Simulation summary

DFT (PBEsol) run on InCu7O4 (space group C2/m), +2.25% biaxial strain in the (001) plane, other dimensions held (remark: doubtful) finished: elastic strain energy = 7.796 meV atom⁻¹
PET-OMAD-S (machine-learned potential) run on ordered Sc0.5In0.5N (space group P3m1), -3% biaxial strain in the (0001) plane finished: elastic strain energy = 19.88 meV atom⁻¹, mean in-plane stress σ∥ (positive = tensile) = -7.264 GPa
PBE+D3(BJ) run on ordered MoS1.5Se0.5 (space group R3m), -1% biaxial strain in the (0001) plane finished: elastic strain energy = 3.077 meV atom⁻¹, mean in-plane stress σ∥ (positive = tensile) = -2.697 GPa
PET-OMat-S (machine-learned potential) run on β-NaS (space group P63/mmc), +1% biaxial strain in the (0001) plane, other dimensions held finished: elastic strain energy = 1.049 meV atom⁻¹, mean in-plane stress σ∥ (positive = tensile) = 0.722 GPa
rev-vdW-DF2 run on TlInGeCl3I3 (space group R3m), -3% biaxial strain in the (0001) plane finished: elastic strain energy = 7.651 meV atom⁻¹, mean in-plane stress σ∥ (positive = tensile) = -1.253 GPa
PET-OMAD-S (machine-learned potential) run on In2Al2N3P (space group Pmm2), +1.5% uniaxial strain along [100] finished: elastic strain energy = 1.552 meV atom⁻¹, tension-positive uniaxial stress = 2.247 GPa
PET-OMat-S (machine-learned potential) run on alpha-quartz silicon dioxide (space group P3_221), +1.6% biaxial strain in the (0001) plane, other dimensions held finished: elastic strain energy = 2.006 meV atom⁻¹, mean in-plane stress σ∥ (positive = tensile) = 1.452 GPa
DFT (PBE) run on Sr2PbTi3O9 (space group P4/mmm), +1% biaxial strain in the (001) plane finished: elastic strain energy = 2.253 meV atom⁻¹, mean in-plane stress σ∥ (positive = tensile) = 3.166 GPa
DFT (PBEsol) run on ordered PbS0.25Se0.75 (space group R-3m), -1% uniaxial strain along [11-20] finished: elastic strain energy = 0.525 meV atom⁻¹, tension-positive uniaxial stress = -0.586 GPa
DFT (PBE) run on ordered MoS0.5Se1.5, isolated sheet, +3.2% uniaxial strain along a shortest lattice vector, other dimensions held finished: elastic strain energy = 10.27 meV atom⁻¹, uniaxial stress as force per unit width (positive for tension) = 3.220 N/m
MACE-MPA-0+D3(BJ) (machine-learned potential) run on alpha-beryllium dichloride (space group Ibam), -2% biaxial strain in the (100) plane finished: elastic strain energy = 2.829 meV atom⁻¹, mean in-plane stress σ∥ (positive = tensile) = -1.045 GPa
MEAM (force field) run on MnFe3Ni4 (space group P2/m), +1.5% biaxial strain in the (001) plane finished: elastic strain energy = 4.769 meV atom⁻¹, mean in-plane stress σ∥ (positive = tensile) = 4.254 GPa
PET-OMat-S (machine-learned potential) run on chalcopyrite zinc germanium diarsenide, +0.5% uniaxial strain along [001] finished: elastic strain energy = 0.127 meV atom⁻¹, tension-positive uniaxial stress = 0.345 GPa
DFT (PBEsol) run on MgZn4CdO6 (space group P3m1), +0.8% biaxial strain in the (0001) plane (remark: doubtful: it includes the strain energy of another functional's geometry) finished: elastic strain energy = 3.838 meV atom⁻¹
PET-OMAD-S (machine-learned potential) run on tellurium (space group Pm-3m), -1.2% biaxial strain in the (001) plane finished: elastic strain energy = 2.395 meV atom⁻¹, mean in-plane stress σ∥ (positive = tensile) = -1.066 GPa
GFN1-xTB (tight binding) run on Co4GeSi3 (space group R3), -1% uniaxial strain along [11-20] finished: elastic strain energy = 0.716 meV atom⁻¹, tension-positive uniaxial stress = -2.022 GPa